DFT results

orthorhombic NiAsP (#29) by PET-OMat-S (machine-learned potential) → energy of formation -0.30 eV per atom
rhombohedral Sb₂Se₂Te (#166), Sn substitutional on Sb, under +3% of biaxial strain in the (0001) plane (on the ordered crystal's own axes), 1 in 14 by PBE+D3 → calculated gap between filled and empty levels 0.000 eV
trigonal ZrMo₂O₈ (zirconium molybdate) (#164), sheet, 2 layers by vdW-DF-cx → ionization potential 8.88 eV
NbZrN2 (P-6m2) by DFT-PBEsol → density of states within about 0.4 eV of the Fermi level 0.377 states/eV per atom
monoclinic Ge₃Si₈P (#8), far pair by GFN1-xTB (tight binding) (remark: doubtful: the cells may differ in a second way, such as a distortion that only some of them made, so their differences needn't come from the stated change) → interaction energy of the pair (negative for attraction) 0.350 eV
orthorhombic Al₃AsSb₂ (#44) by PBE0@PBE → calculated band gap 2.22 eV
orthorhombic MoWSi₄(110) slab (#67), 7.8 Å film by DFT-PBEsol → mean distance to the nearest neighbour 2.462 Å, distance between the film's outermost nuclei 7.293 Å, shortest distance between two atoms 2.358 Å
monoclinic W₃S₄Se₂ (#8) by r2SCAN+D3(BJ)-ATM → energy of formation -0.87 eV per atom
hexagonal Zr₃Hf (#194) by DFT-PBEsol → energy of formation 0.00 eV per atom
GeCrTe3, Sb substituting for Ge in a sheet, 1 in 6 by HSE03 → calculated gap between filled and empty levels 0.260 eV, net spin moment of the cell 17 μB, largest spin moment on one atom 3.332 μB
orthorhombic SnSi₃(010) slab (#42), 19.3 Å film, hydrogen-capped by DFT-PBEsol → ionization potential 4.28 eV
trigonal ZnCdS₂ (#156), neutral S vacancy defect (next to 3 Cd and 1 Zn), 36-atom cell by DFT (r2SCAN) → calculated widest gap near the Fermi level 2.157 eV, calculated gap between filled and empty levels 2.157 eV
hcp scandium (#194) by DFT-PBE → density of states within about 0.2 eV of the Fermi level 1.936 states/eV per atom, mean Fermi velocity 2.362 10⁵ m/s
TaWCN (Pmm2), Bi substituting for Ta, 12.5% Bi by DFT (LDA) → density of states within about 0.4 eV of the Fermi level 0.174 states/eV per atom
monoclinic ZrTiO₄ (zirconium titanate) (#4) by DFT-PBE → lattice constant a 5.030 Å, lattice constant b 5.090 Å, lattice constant c 5.216 Å
fergusonite LaNbO4 (C2/c) by SevenNet-0 (machine-learned potential) (remark: doubtful) → energy of formation -3.14 eV per atom